γ-TiAl [P4/mmm] (+1.5% biaxial strain in the (001) plane) was studied in EAM (force field), where its strain energy per atom equals 3.983 meV/atom and its ⟨σ∥⟩ (tension positive) equals 2.449 GPa.